Simulation summary

Formula  Space group  Case  Functional  Remark  Result
FeZrBa2O6  Fm-3m, No. 225  -  revPBE  -  average DOS within approximately ±0.2 eV of the Fermi level 0.252 states/eV per atom; DOS spin polarization near EF 36.97 %; maximum local spin moment 3.195 Bohr magnetons
ScSbSeTe2  -  sheet  r2SCAN  without LO-TO splitting  maximum zone-center phonon frequency (no LO-TO splitting) 251 cm⁻¹